| formula | case | method | remark | result |
|---|---|---|---|---|
| fcc Cu [110]-tilt asymmetric GB (-6 6 7)/(-7 7 5) (12.7°) | - | r²SCAN | a lower structure may exist; may depend on the cell's size | largest-hole radius (distance to nearest atomic nucleus) 2.05 angstrom |
| reaction of the silicon oxynitride model cluster Si(NH2)3-OSiH3 with aqueous HF2⁻ to break the Si–O bond | 3 further explicit waters, etchant at 1 mol/L, associative path | ωB97M-V/C-PCM//B3LYP-D4 | this method missed its lab check; probably overstates the barrier, as another protonated group would leave first | Δ‡G at 25 °C (greatest increase from the reactants or any preceding local minimum) 75.7 kJ mol⁻¹; log10 of the per-bond transition state theory rate in s⁻¹ at 25 °C in 1 M etchant -0.5 |